Simulation summary

Mn₂Pd₉Zr (space group P4/mmm, tetragonal) / PBEsol+SOC / N(E) within ~0.4 eV of EF 0.742 states/eV per atom / largest local magnetic moment (spin contribution) 3.813 Bohr magnetons / magnitude of the largest atomic orbital magnetic moment 0.011 Bohr magnetons
Ag₂MgSe₃SiTe (space group Cm, monoclinic) / PET-OMat-S (machine-learned potential) (remark: without LO-TO splitting) / highest phonon wavenumber at q = 0 (without LO–TO splitting) 382 cm^-1
CuGe₂La₂Ni (space group P6̄m2, hexagonal), -1% biaxial strain in the (0001) plane / PBEsol / a-axis length 4.119 Å / c-axis lattice parameter 8.470 Å / D_calc 7.275 g/cm³ / mean nearest-neighbour (NN) spacing 2.631 Å / shortest Ge–neighbor distance in the first coordination shell 2.378 Å / longest Ge bond length in the first coordination shell 2.378 Å
CoCuO4 (space group I41md), at 12 GPa / MS0 / net magnetic moment μ 0.34 μB per atom